Simulation summary

At the hybrid DFT (HSE06) level, monoclinic Y4SiSe2S (P2/m) shows a calculated Eg of 0.00 eV.
At the r2SCAN+rVV10 level, tetragonal Cu3AlTe4 (I-42m) shows a calculated Eg of 0.00 eV.